formula  symmetry  system  method  remark  result  measured
Sn<sub>8</sub>CuAu(010) surface  C222, #21  11.7-Å-thick slab  PBE  -  surface energy γ 0.3 J/m^2  -
β-Sn3N4  P63/m  (10-10) surface, 7.6 Å film  PBEsol  -  ⟨d<sub>NN</sub>⟩ 2.014 Å; vertical distance between the film's topmost and bottommost nuclei 7.855 Å; shortest interatomic distance 1.967 Å  -
baddeleyite-type TiO<sub>2</sub>  P2<sub>1</sub>/c, #14  -  HSE06  -  theoretical band gap 3.7 eV  TiO2 (TiO2(B)): band gap = 3.0 eV (n-type)
Sb<sub>6</sub>SSe<sub>4</sub>Te<sub>4</sub>  Cm, #8  -  r2SCAN+D3(BJ)+SOC  doubtful: it includes the strain energy of another functional's geometry  formation energy -0.2 eV per atom  -
Al3GaO6  R3  neutral O vacancy (site 1 of 2), 40-atom cell  PBEsol  -  average displacement of first-nearest-neighbor atoms away from the defect site -0.033 Å; largest atomic shift in the host crystal 0.152 Å  -
Al<sub>4</sub>N<sub>3</sub>F<sub>3</sub>  C2, #5  -  PET-MAD-S 1.6 (machine-learned potential)  -  lowest zone-center optical phonon frequency (negative if imaginary) 146.8 cm^-1  -
In2AlGaAs3Sb  Pm  neutral Sb vacancy, 32-atom cell, from the pure elements  r2SCAN  -  E<sub>form</sub> 2.0 eV  -
FeB-type HfSi(100) surface  Pnma, #62  10.2-Å-thick slab  WC  -  E<sub>vac</sub> − E<sub>F</sub> 2.8 eV  -